DFT results

Q: What does HSE give for the tetragonal CeCu2Si2 (100) surface (I4/mmm) (8.1 Å film) (remark: doubtful: the average over energy may be far from the value at the Fermi level itself, and can even change the other way)?
A: The average DOS within approximately ±0.2 eV of the Fermi level is 0.572 states/eV per atom.